Si<sub>3</sub>Te<sub>4</sub> [#166] was studied in r2SCAN+rVV10, where its formation energy from the elements equals 0.10 eV per atom.
YCu<sub>2</sub>Ag<sub>2</sub>Zn<sub>2</sub> [#44] was studied in DFT (LDA), where its formation energy from the elements equals -0.22 eV per atom.
MgLa<sub>2</sub>Y [#123] was studied in DFT-PBEsol, where its formation energy from the elements equals 0.00 eV per atom.
Within revTPSS, SnTaNbS<sub>4</sub>O<sub>2</sub> [#8] (remark: doubtful: it includes the strain energy of another functional's geometry) is found to have a formation energy from the elements of -1.24 eV per atom.
Rh<sub>5</sub>Sn [#65] was studied in r2SCAN+SOC, where its formation energy from the elements equals -0.15 eV per atom.
Within DFT-HSE06, WRhNi<sub>4</sub> [#216] is found to have a formation energy from the elements of 0.09 eV per atom.
Bi2Sb2S3Se3 [R3m] was studied in TM (remark: doubtful: it includes the strain energy of another functional's geometry), where its formation energy from the elements equals -0.33 eV per atom.
Within r2SCAN+rVV10, BeAl2TeSe3 [P1] is found to have a formation energy from the elements of -0.85 eV per atom.